[PBEsol on r2SCAN+rVV10 geometries] free-standing (100) slab of antipolar orthorhombic (Pbca) HfO2 with 6 cation layers, indexed on a 10.0 × 5.2 × 5.0 Å cell, with 2 × (O replaced by NH) on each face per 26 Å² cell (remark: not checked against measurements; the bare film is only metastable): E_sub per O replaced by NH (referenced to the clean slab, NH3 consumed, H2O formed, negative if favored) = 0.765 eV
[DD-r2SCAN] alpha-quartz SiO2, Zr–H defect pair (Zr_Si–H_i), in its lowest form at each charge (remark: not checked against measurements): relaxation volume in charge state -1 with the Fermi level at the valence band maximum = 31.2 Å³, ΔV_rel (q = -1, E_F = E_C) = 10.5 Å³, change in formation energy per unit tensile biaxial strain in the (001) plane for charge state -1 with the Fermi level at the valence band maximum = -112 meV/%, strain sensitivity of the defect formation energy under [100] uniaxial tensile stress, signed minimum over orientations (q = -1, Fermi level at VBM) = -90 meV/%, max ∂E_form/∂ε for [100] uniaxial stress, tension positive, maximum taken over orientations, charge state q = -1, ε_F = VBM = -9 meV/%
[DFT-PBEsol] polar o-Hf0.25Zr0.75O2 with 3.12% of the cations replaced by Sr and 1.56% of the O sites left vacant as compensation, stress-free, one quasi-random Zr24Hf7SrO63 cell, uniform polarization reversal with the polar and spacer layers swapping roles (remark: the same calculation in r2SCAN+rVV10 missed its lab check; real films switch at far lower fields): intrinsic coercive field from max. dE/dP along the path, forward switching = 10.5 MV/cm, ideal coercive field from the steepest point of the switching energy profile, backward = 8.9 MV/cm
[RPBE on r2SCAN geometries] InP (space group F-43m), recoiling In atom, bonded to 4 P, 144-atom cell at 0 K, kicked about 3° off [-1-1-1], 68° from pointing at a bonded neighbour, on a line that passes 2.2 Å from the P atom 4.4 Å ahead, one trajectory after a recoil of 10.9 eV (remark: not checked against measurements): stored energy E_stored of the displacement damage after structural relaxation = 4.85 eV
[PBEsol on r2SCAN geometries] an extra Sn atom in porous organosilicate glass (SiCOH) with two methyl groups to three Si, charge +1, Fermi level at mid-gap, mean over cells' lowest sites (remark: not checked against measurements; the glass is a bond-switching model): E_sol (ref. bulk Sn) = 2.56 eV, solution energy relative to an isolated Sn atom = -1.00 eV
[DFT (r2SCAN)] Janus monolayer TaOClI of NbOI2 type with Cl on top and I on the bottom, in a form with no polar shift, on its own relaxed lattice (remark: not checked against measurements; it has no polar well): energy relative to the polar phase = -0.02 meV per 8-atom cell
[HSE06 on r2SCAN geometries] a-GaZnO (Ga:Zn = 5:1), Ga atom (bonded to 5 O; 3.38 Å from the defect) at an O vacancy with one H 4.0 Å away (charge +1; as H on metal; the missing O was bonded to 3 Ga; the metals nearest to the vacant site are Ga at 1.7 Å, Ga at 2.1 Å, Ga at 2.4 Å, Ga at 3.0 Å and Ga at 3.4 Å) (remark: such values missed their lab check; a learned potential made the glass; includes a lasting rearrangement of the glass): ⁷¹Ga quadrupole coupling constant (C_Q) = -14.2 MHz
[HSE06 at r2SCAN's lattice] 3C-SiC, Al–H defect pair (Al_Si–H_i), 3C polytype, charge 0, Cs symmetry, local vibrational mode: the 2nd highest of 3, a bend or wag of H across its bond to C: vibrational frequency in the harmonic approximation = 1457 cm-1
[ωB97M-V//ωB97X-D3(BJ)] gas-phase reaction Ru(C2H5)Cp(CO)2 + Si(O)(OSiH3)2 → Ru(OSi(OSiH3)2(CH2CH3))Cp(CO)2, second reactant: a molecular model of a silanone, which is an Si=O; surface modeled: silica: κ_Eckart (highest TS, 100 °C) = 1, κ_Eckart (highest TS, 200 °C) = 1, κ_Eckart (highest TS, 300 °C) = 1, κ_Eckart (highest TS, 400 °C) = 1
[hybrid DFT (HSE06)] C (space group Fd-3m), Os on C's site, charge -1, spin 1/2, about C3v symmetry, nucleus: Os with 12 C at 1.82 to 2.59 Å, part of the defect and with the most spin (remark: transition-metal guests' couplings missed their lab check; much of the isotropic part may be the PAW potential's error; the PAW potential made test molecules' isotropic parts too large; the orbital term is left out, and may be large; the isotropic part lacks core polarization; in a test radical the isotropic part was over 25% off the all-electron value): ¹⁸⁹Os isotropic hyperfine coupling constant = 5.48 MHz
[r2SCAN+rVV10 on r2SCAN geometries] amorphous TeO2 with one added K atom, charge 0, mean over cells (remark: not checked against measurements; a learned potential made the glass; charge or spin leaves the guest in some cells; a lower path may be missing): energy barrier to migrate 10 Å from the most stable site = 1.88 eV
[r2SCAN molecular dynamics] initially clean W(110) with 21.2 H atoms added per nm², recoil ejection of W from the surface, kick along the outward normal to the W atom, which has 10 W-W and 4 W-H bonds to the surface and lies 1.21 Å below the highest atom, 0.85 nm² cell at 0 K, one trajectory after a recoil of 10.82 eV, the departing fragment being the kicked atoms with any ligands that hung on them, less any that have broken away: kinetic energy of the departing fragment along the surface normal at t = 216.29 fs = 0.19 eV, kinetic energy of the departing fragment along the surface normal at t = 308.64 fs = 0.39 eV, kinetic energy of the departing fragment along the surface normal at t = 387.36 fs = 0.37 eV, kinetic energy of the departing fragment along the surface normal at t = 468.47 fs = 0.31 eV
[r2SCAN on HSE06 geometries] α-Al2O3 (space group R-3c), interstitial Ir, charge 0, spin 1/2, about C1 symmetry, nucleus: O with 4 Al at 1.90 to 2.00 Å and 1 Ir at 2.48 Å, 2.48 Å from the atom with the most spin (remark: this charge is never the stable one): spin-up minus spin-down electron count in the atom's Voronoi cell = 0.059 electrons
[r2SCAN on HSE06 geometries] AlN, Hf–Zr defect pair (Hf_Al–Zr_Al), charge -1, spin 1/2, about Cs symmetry, nucleus: Zr with 5 N at 2.11 to 2.67 Å, part of the defect and with the most spin (remark: hardly checked against measurements for such a metal; the orbital term is left out, and may be large; the isotropic part lacks core polarization; in a test radical the isotropic part was over 25% off the all-electron value): axial hyperfine parameter b of ⁹¹Zr (defined by A∥ = a + 2b) = 8.88 MHz
[ωB97M-V/SMD//B3LYP-D4] first transition state in the aqueous cleavage of the Si-B bond of SiF3-BH3⁻ (a cluster model of boron-doped silicon) by HF2⁻, 3 further explicit waters, etchant at 1 mol/L, associative path; at this point: Si-F forms and H transfer (remark: continuum solvation is poor at so high a charge): Si-B WBO (bond to leaving group) = 0.98, IAO net charge q(Si) of the central atom = 1.72 e, partial charge on the leaving boron from intrinsic atomic orbital analysis = -0.84 e, bond order (Wiberg) of the nascent Si–F bond = 0.24
[optB88-vdW//rev-vdW-DF2] the reaction Mo(NH3)P(PF3)* → Mo(NH3)(PF3)* + P* on Mo/N-terminated β-Mo2N(001) (remark: the same calculation in rev-vdW-DF2 missed its lab check): transition-state energy relative to the adsorbed reactant = 0.71 eV
[RPBE on rescaled r2SCAN geometries] Os2Al3 (space group I4/mmm, #139), unsupported Ø 0.75 nm nanowire with [100] axial orientation, made, 10 atoms per repeat, as Al6Os4, 300 K, current along the wire (remark: not checked against measurements; functionals differ widely on its moments): Sharvin conductance = 4.93 G₀, specific ballistic conductance G_b/A = 0.847 ×10¹⁵ S/m², ballistic conductance per unit area relative to bulk = 1.58, ratio of electrical conductivity to that of the bulk for a common constant relaxation time = 0.981, max(G_up, G_down)/G_total in the ballistic limit = 50 %
[r2SCAN+rVV10] O interstitial near the amorphous HfO2/monolayer WSe2 interface, 0.1 Å into the monolayer WSe2 from interface 1, bonded to 1 Hf + 1 Se at charge 0, bonded to 3 Hf at charge -2, Fermi level at the VBM of monolayer WSe2, against O2 molecules (remark: one site in one model; includes a wider rearrangement of the stack; not converged with the cell's size; not checked against measurements): formation energy, charge state 0 = -0.55 eV, formation energy, charge state -1 = -0.18 eV
[LAK on r2SCAN geometries] non-crystalline In–Ga–Zn oxide with [In]:[Ga]:[Zn] = 4:2:3, In atom (neighbours O at 2.07, 2.12, 2.13, 2.16 and 2.34 Å; nearest metal Zn at 3.11 Å; 5.35 Å from the defect) at an O vacancy holding one H (charge 0; as H on metal; the missing O was bonded to 3 In; nearest metals In at 2.1 Å, In at 2.2 Å, In at 2.3 Å, Ga at 3.0 Å and Zn at 3.4 Å) (remark: a learned potential made the glass; it may ionize in a larger cell; this form is never the stable one in HSE06): s-projected atomic spin population (PAW sphere) = 0.003 electrons, spin-up minus spin-down p occupancy of the atom's PAW sphere = 0.000 electrons, d spin density integrated over the atom's PAW sphere = 0.001 electrons
[r2SCAN with half a core hole] non-crystalline In–Ga–Zn oxide with [In]:[Ga]:[Zn] = 1:1:2, random O atom, defect-free (remark: such values missed their lab check; a learned potential made the glass): site-to-site variation (1σ) in the O K-edge XAS centroid energy across 64 sites = 0.27 eV, E_centroid (O K-edge XAS, 528–548 eV, 1 eV broadening, calibrated to expt. ZnO peak, avg. of the 5 sites bonded to 2 Ga + 1 Zn) = 539.13 eV, E_centroid (O K-edge XAS, 528–548 eV, 1 eV broadening, calibrated to expt. ZnO peak, avg. of the 3 sites bonded to 1 Ga + 3 Zn) = 539.22 eV, mean O K-edge centroid energy for O bonded to 2 In, 1 Ga and 1 Zn (5 sites, 528–548 eV window, 1 eV broadening, calibrated against the experimental ZnO peak) = 538.86 eV, E_centroid (O K-edge XAS, 528–548 eV, 1 eV broadening, calibrated to expt. ZnO peak, avg. of the 6 sites bonded to 2 In + 2 Zn) = 538.71 eV
[hybrid DFT (HSE06)] hydrogen interstitial close to the amorphous La2O3/amorphous HfO2 interface, 1.2 Å into the amorphous La2O3 from interface 1, bonded to 1 O at charge +1, bonded to 3 La at charge -1 (remark: one site in one model; a metastable level; includes a wider rearrangement of the stack; the H stays a proton, with its electrons on the stack's own atoms; not converged with the cell's size; this method missed its lab check): thermodynamic charge-state transition energy (+1/0) measured from the valence band top of amorphous La2O3 = 4.11 eV, (+1/0) charge transition level below the CBM of amorphous La2O3 = 0.62 eV, thermodynamic charge-state transition energy (+1/0) measured from the valence band top of amorphous HfO2 = 4.80 eV, (+1/0) charge transition level below the CBM of amorphous HfO2 = 0.76 eV, thermodynamic charge-state transition energy (0/-1) measured from the valence band top of amorphous La2O3 = 1.92 eV, (0/-1) charge transition level below the CBM of amorphous La2O3 = 2.80 eV
[PBE0-D3(BJ)/SMD//B3LYP-D4 with 12 explicit outer waters] [NiBr(H2O)5]⁺ + Br⁻ ⇌ [NiBr2(H2O)4] + H2O in water (remark: the same calculation in ωB97M-V/SMD missed its lab check; the method's mean absolute error on like measurements is 3.3 log units): log10 of the complex formation constant at 25 °C = -1.7
[optB88-vdW//rev-vdW-DF2] reaction Co(iPr-amd)2* → Co(CH3CH(CH3)NC(CH2)NCH(CH3)CH3)(iPr-amd)* + H* on Si-terminated CoSi2(111) precovered with 16.1 Si per nm², 1.49 nm² cell, iPr-amd: N,N'-diisopropylacetamidinate (remark: the same calculation in rev-vdW-DF2 missed its lab check on clean surfaces' barriers; the clean surface was searched harder than the layer; it binds differently on the clean surface): change in apparent activation energy relative to the clean surface, both measured from the gas phase = 1.22 eV
[DFT (r2SCAN)] NbN (space group Fm-3m, #225), in tension along [211], other stresses relaxed (remark: in r2SCAN the structure is unstable, or nearly so, even before it's strained): strain energy at 27.5% tensile strain = 383.3 meV per atom